* film of SrZn2P2(0001) on CaMg2Sb2(0001): r2SCAN+rVV10 with HSE06 band edges valence band offset (SrZn2P2 relative to CaMg2Sb2) -0.44 eV, conduction band offset (SrZn2P2 relative to CaMg2Sb2) -0.17 eV
* Si/Si0.75Ge0.25(001) heterojunction with Li incorporated interstitially at the interface, 1.66×10¹⁴ cm⁻²: r²SCAN (remark: the alloy is an ordered stand-in) energy of an interstitial in Si0.75Ge0.25 away from the interface, relative to the main interface site 0.00 eV, energy of an interstitial at the interface relative to the main interface site 0.00 eV, energy of an interstitial in bulk Si relative to the main interface site 0.05 eV
* interface between Re and GaN(10-10): r²SCAN interface energy per unit area 2.55 J/m^2
* Im-3m Nb(110) on Pnnm FeSe2(101): r2SCAN+rVV10 closest atomic contact across the interface 2.48 Å, interface dipole potential 0.04 eV